According to DFT-PBE, cubic Al₄Co₄Sr₃ in I4̄3m has an enthalpy of formation of -0.2 eV/atom. According to DFT-PBEsol, ζ′-Ag₂Ga has an enthalpy of formation of -0.1 eV/atom. At the DFT-PBE level, hexagonal Nb₄P₅Ta in P6̄m2 shows an enthalpy of formation of -1.0 eV/atom. According to rev-vdW-DF2, SnCd4SeTe4 in R3m has an enthalpy of formation of -0.3 eV/atom. According to TPSS, ReSSe in R3m (remark: doubtful: it includes the strain energy of another functional's geometry) has an enthalpy of formation of -0.1 eV/atom. At the DFT-r2SCAN level, orthorhombic Hf₂O₈VW in Cmmm shows an enthalpy of formation of -3.0 eV/atom. According to DFT (LDA), tetragonal HgO₄Sn₂Zn in P4/nmm (remark: doubtful: it includes the strain energy of another functional's geometry) has an enthalpy of formation of -1.2 eV/atom. According to DFT-PBEsol, rhombohedral Ga₃InSb₄ in R3m has an enthalpy of formation of -0.1 eV/atom.